DFT results

With DFT (LDA), we obtain for Co₂AgZn (C2/m) a mean Ag–neighbor distance (12 nearest neighbors) of 2.605 Å.